Crystal & Space group & System & Functional & Remark & Energy of substitution [eV] \\
\hline
MgHf2Ga9 & No. 123 & Ti(Hf) defect, 1-in-8 replacement & r²SCAN & - & 0.2 \\
rock-salt GaTe & No. 225 & Zn(Ga) defect, 1-in-27 replacement & r²SCAN+SOC & doubtful: it includes the strain energy of another functional's geometry & -0.3 \\
Mg2ZrIr3 & No. 10 & Ti(Zr) defect, 1-in-8 replacement & PBEsol & - & 0.0 \\
Cu3Ge & No. 194 & Ni(Cu) defect, 1-in-18 replacement & AM05 & doubtful: it includes the strain energy of another functional's geometry & -0.3 \\
YMn2PN & No. 63 & Lu(Y) defect, 1-in-6 replacement & r²SCAN & doubtful: it relaxed to a cell whose proportions differ from the given one's by over 8% & 0.2 \\
Y2Pt9Sb & No. 123 & Bi(Sb) defect, 1-in-4 replacement & optPBE-vdW & doubtful: it includes the strain energy of another functional's geometry & 0.5 \\
CoPtF6 & No. 148 & Ga(Co) defect, 1-in-4 replacement & r²SCAN+rVV10 & - & -1.3 \\
rock-salt TaC & Fm-3m & Ga substituting for Ta, 1 in 27 & HSE06 & - & 3.8 \\